First-principles data

r2SCAN+rVV10 gives a CuInGeSe4(001) slab (I-4) (terminated by 2 Se over CuIn, from the bulk band edges) an electron affinity χ of 4.5 eV.

r2SCAN+rVV10 predicts that ZrSe2 (R-3m) has a single-layer electron affinity of 5.15 eV, a layer thickness z_max − z_min from atomic coordinates of 3.13 Å, a single-layer strain on separation from the parent crystal of 0.0 %, a layer-to-layer distance in the crystal of 6.35 Å and a shortest interlayer contact of 3.89 Å.

r2SCAN with HSE06 band edges gives P incorporated on the As sublattice in RhSbAs (P21/c) (at the chemical potential limit most favorable to the defect) a formation energy at the VBM for charge state 0 of 0.09 eV.

r2SCAN meta-GGA predicts that a TiP2S6(100) slab (Fdd2) (terminated by a half layer of S over S, P, 2 S, Ti, a half layer of S and S, from the bulk band edges) has an electron affinity χ of 5.1 eV.

r2SCAN with HSE06 band edges predicts that K on Ba's site in BaAl4O7 (Pmn21) (remark: further charges may be stable) has a (0/-) level relative to the valence band maximum of 1.72 eV and a (0/-) level's depth below the conduction band minimum of 4.34 eV.

HSE06 hybrid DFT predicts that substitutional Au complexed with interstitial H in Si (remark: at or just beyond a band edge in HSE06) has a (2+/+) level relative to the valence band maximum of -0.08 eV and a (2+/+) level's depth below the conduction band minimum of 1.22 eV.

r2SCAN with HSE06 band edges gives Zn on the Se site in MgZn2Se3 (Cc) (Wyckoff position 4a (0.37, 0.24, 0.63)) (remark: further charges may be stable) a (2+/+) level relative to the valence band maximum of 1.47 eV, a (2+/+) level's depth below the conduction band minimum of 1.31 eV, a (+/0) level relative to the valence band maximum of 1.62 eV, a (+/0) level's depth below the conduction band minimum of 1.16 eV, a (0/-) level relative to the valence band maximum of 2.42 eV and a (0/-) level's depth below the conduction band minimum of 0.37 eV.

r2SCAN with HSE06 band edges predicts that Si on As's site in SrZr4(AsO4)6 (R-3) (remark: further charges may be stable) has an emission linewidth at 300 K for electron capture by the 0 charge state of 0.71 eV.